DFT results

According to r2SCAN, monoclinic LiBiZrTiO6 (Cm, monoclinic) has a calculated min. direct gap of 3.500 eV. According to LDA, tetragonal SrPbHfTiO6 (I-4, tetragonal) has a calculated min. direct gap of 2.621 eV. According to PBEsol, tetragonal Ba2ZrTiO6 (P4/mmm, tetragonal) ([001] axis strained uniaxially by -0.5%) has a calculated min. direct gap of 1.994 eV. According to HSE06, Cd2HgSe3 (I-4m2) has a calculated min. direct gap of 0.943 eV.